Simulation summary

According to r2SCAN+rVV10, the short-circuited Pt/BaTiO3/Pt heterostructure (tetragonal P4mm film, all layers (001)-oriented) (9 cation planes thick, ending in TiO2, fcc Pt strained to fit the film, abrupt single-domain model, polarity named as it started, at the interface that the polarization points toward) (remark: not checked against measurements; the film lost most of its polarization as it relaxed) has a N_contacts/A for O(film)–Pt(electrode) of 12.7 per nm², a shortest distance from a film oxygen atom to an electrode platinum atom of 2.12 Å, an average O(film)–Pt(electrode) bond length of 2.12 Å, a N_contacts/A for Ti(film)–Pt(electrode) of 25.4 per nm², a shortest distance from a film titanium atom to an electrode platinum atom of 2.86 Å and an average Ti(film)–Pt(electrode) bond length of 2.86 Å.

According to r2SCAN+rVV10, one H2 molecule in densified a-SiO2 (at rest in the lowest-energy site of one cell, centered 3 Å from the nearest atom of the pristine glass, shortest contact H–O 2.84 Å) (remark: the glass is a bond-switching model) has a highest harmonic normal-mode frequency of the gas species with the glass network fixed of 4360 cm-1, an ω_harm of the guest (2nd highest mode, fixed host) of 290 cm-1, a 3rd highest harmonic frequency of the guest (host atoms fixed) of 270 cm-1, a harmonic wavenumber ν̃ of the 4th highest guest mode in a rigid glass matrix of 230 cm-1, a harmonic wavenumber ν̃ of the 5th highest guest mode in a rigid glass matrix of 200 cm-1 and a harmonic wavenumber ν̃ of the 6th highest guest mode in a rigid glass matrix of 150 cm-1.

According to HISS, Te on O's site in monoclinic ZrO2 (P21/c) (on the O site with 4 Zr neighbours at a mean 2.21 Å, net spin 0 μB at charge +6 and 1 μB at charge +5) (remark: it has rearranged away from the named sites; one charge is never the lowest (negative U); an unsure charge correction) has an offset ΔQ of the potential energy curve minima for charge states +6 and +5 of 5.99 amu^½ Å and a largest shift in atomic position between the relaxed +6 and +5 charge states of 1.09 Å.

At the a mean-field microkinetic model on RPBE//rev-vdW-DF2 (worse than guessing on published processes) level, thermal ALD of Ru on Ru(0001) from Ru(MeCp)2, then O2, then CH3OH (doses: 10 Pa for 2 s then 100 Pa for 10 s then 100 Pa for 10 s, with 5 s purges) (remark: this model missed its lab check; the model has no sink for the precursor's carbon, so any that stays limits growth; etching; that may be false, as this functional puts deposition too far uphill; etching may be this functional's error) shows a net Ru gain per ALD cycle at a substrate temperature of 400 °C of -1.1 atoms/nm².

At the optB88-vdW//r2SCAN+rVV10 level, the reaction Si2H6 → SiH2(SiH3)* + H* on amorphous Al2O3 surface with an OH density of 7.2 nm⁻² (supercell area of 1.11 nm²) (remark: r2SCAN+rVV10 missed its lab check on barriers; a lower path may exist; includes a surface proton's move; one patch of a glass that a learned potential made; the saddle may be that of another motion; the slab has a lower form) shows an activation energy Ea referenced to the adsorbed state of 1.52 eV.

At the hybrid DFT (HSE06) level, the (La_Hf + H_i) complex in monoclinic hafnium oxide (P21/c) (charge -1, spin 1/2, about C1 symmetry, nucleus: O with 4 Hf at 2.09 to 2.38 Å, 2.18 Å from the atom with the most spin) (remark: this charge is never the stable one) shows a ¹⁷O A-tensor eigenvalue of smallest magnitude of 4.47 MHz, an intermediate-magnitude principal value of the ¹⁷O hyperfine tensor of 7.07 MHz, a ¹⁷O principal hyperfine coupling constant (largest in magnitude) of -12.2 MHz and a core correction A1c to the ¹⁷O Fermi-contact hyperfine coupling of 2.67 MHz.

According to transition-state theory on optB88-vdW//r2SCAN+rVV10, the reaction MoOF3* + H2 → MoHF3(OH)* on β-Si3N4(0001) with 6.0 OH and 6.0 NH per nm², carrying the product of O-H* + MoOF4 → O-MoOF3* + HF (at a gas pressure of 10 Pa, in a 1.50 nm² simulation cell) (remark: not checked against measurements; the precursor's own reaction is doubtful; the product can fall back, so it assumes a further step that takes 1 s; the slab has a lower form; with estimated vibrations) has a log10 of the net turnover frequency in s⁻¹ at 150 °C, neglecting competing reactions of -26.1, a log10 of the net turnover frequency in s⁻¹ at 250 °C, neglecting competing reactions of -23.3, a log10 of the net turnover frequency in s⁻¹ at 350 °C, neglecting competing reactions of -21.5 and a log10 of the net turnover frequency in s⁻¹ at 450 °C, neglecting competing reactions of -20.2.

At the rev-vdW-DF2 level, the reaction Mo(N(CH3)2)* → Mo* + N(CH3)2* on Si-terminated tetragonal MoSi2(112) (remark: the saddle has no imaginary mode on a rigid slab; the barrier may be too low, as DFT didn't follow the whole path) shows a d(Mo–N) at the transition state for the bond being cleaved of 3.93 Å, a net charge on the adsorbate at the saddle point (Bader partitioning) of -0.65 e and a zero-point energy contribution to the forward activation barrier of -0.02 eV.